DFT results

Task: estimate the r2SCAN result for the (0001) surface of A-type Lu2O3 [P-3m1] (11.5 Å film) (remark: doubtful: it includes the strain energy of another functional's geometry).
Answer: surface energy 1.01 J/m²

Q: What does PBE give for the (110) face of Fe4Ni3 [C2/m, monoclinic] (3.9 Å thin film)?
A: The surface energy is 2.10 J/m².